Calculated properties

formula  space group  system  functional  remark  ¹¹⁹Sn isotropic hyperfine parameter [MHz]  ¹¹⁹Sn dipolar hyperfine coupling T (A∥ = a_iso + 2T) [MHz]
rutile tin dioxide  No. 136  Zn–Zn defect pair (Zn_Sn–Zn_Sn), charge -3, spin 1/2, about Cs symmetry, nucleus: Sn with 6 O at 2.02 to 2.09 Å, 4.84 Å from the atom with the most spin, mean of 2 alike  hybrid DFT (HSE06)  the isotropic part lacks core polarization  7.32  -0.75